1. AlScYN3 (space group P3m1, No. 156): LDA volume 11.0 Å³ per atom